First-principles data

Compound & Space group & System & Method & Remark & γ_surf [J/m²] \\
\hline
tetragonal BaPt2As2 & No. 139 & (100) face, 8.9 Å film & r2SCAN & - & 0.82 \\
orthorhombic Ca2PtAu & No. 38 & (010) face, 5.8 Å film & CHGNet 0.3.0 (machine-learned potential) & - & 0.64 \\
orthorhombic MgHg2Zn2Te5 & No. 44 & (100) face, 4.4 Å film & r2SCAN & - & 0.21 \\
Sc4Rh2CuZn & R-3m & (10-10) surface, 5.3 Å film & PBEsol & - & 1.64 \\
cubic ZnGaBi & No. 216 & (110) face, 9.3 Å film & r2SCAN & - & 0.39 \\
tetragonal Ag8Ge & No. 139 & (100) face, 17.2 Å film & r2SCAN+SOC & doubtful: it includes the strain energy of another functional's geometry & 1.03 \\
tetragonal ordered Cd0.8Hg0.2O & No. 87 & (001) face, 7.1 Å film & SevenNet-0 (machine-learned potential) & - & 0.49 \\
tetragonal SrCo2GeP & No. 107 & (100) face, 7.5 Å film & HSE06 & doubtful: it includes the strain energy of another functional's geometry & 1.41 \\